DFT results

Task: estimate the r2SCAN on HSE06 geometries result for the iron-boron pair (Fe_Ga–B_Ga) in wurtzite GaN (charge -1, spin 2, about C1 symmetry, nucleus: Ga with 4 N at 1.91 to 2.00 Å, 3.09 Å from the atom with the most spin).
Answer: ⁶⁹Ga quadrupolar coupling constant C_Q -16.0 MHz and site spin magnetisation (Voronoi-cell integration) 0.004 electrons